Computed values

Calculations on an O vacancy near the interface in HfO2/SiO2/Si(110) (1.5 Å from interface 2 (first SiO2/HfO2 interface), on the a-HfO2 side, 3 Hf in the site's coordination shell) with DFT (r2SCAN) (remark: one site in one model; one charge is only metastable; a lower structure may be missing; the same calculation in HSE06 missed its lab check) yield a defect level (+2/+1) above E_V of silicon of -0.06 eV.
With hybrid DFT (HSE06), we obtain for an interstitial H atom near the interface of a Si4O5N2 layer on Si(001) (depth 2.4 Å in Si (interface 1), bonded to 2 Si in charge state +1 and to 1 Si in charge state -1) (remark: one site in one model; a metastable level; its depth differs with its charge; this method missed its lab check) a defect level (+1/0) above E_V of silicon of 1.02 eV, a depth of the (+1/0) transition level below the Si conduction band edge of 0.11 eV, a +1/0 CTL referenced to the VBM of amorphous Si4O5N2 of 3.52 eV, a separation between the amorphous Si4O5N2 conduction-band edge and the +1/0 trap level, E_C − E_t of 2.49 eV, a defect level (0/-1) above E_V of silicon of 0.70 eV and a depth of the (0/-1) transition level below the Si conduction band edge of 0.42 eV.
Calculations on a Si dangling bond (backed by two Si and one O) near the interface of SiO2 on Si(001) (model 3) (0.8 angstroms inside the silicon from interface 2) with HISS (remark: one site in one model; the same calculation in HSE06 failed its lab check) yield a defect level (+1/0) above E_V of silicon of 0.68 eV.
With hybrid DFT (HSE06), we obtain for a Si dangling bond (backed by two Si and one O) with Sb in place of the Si near the interface of HfO2 on Si(001) (0.5 Å into the Si from interface 1, the upper (001) face of Si against HfO2) (remark: one site in one model; a metastable level; this method missed its lab check) a defect level (-1/-2) above E_V of silicon of 1.13 eV.
With HISS, we obtain for nitrogen vacancy near the Si3N4/Si(111) interface (site in the amorphous Si3N4 film, 2.9 Å off interface 2, CN = 3 (Si)) (remark: one site in one model; a metastable level in HSE06; the same calculation in HSE06 missed its lab check) a defect level (+1/0) above E_V of silicon of 1.38 eV.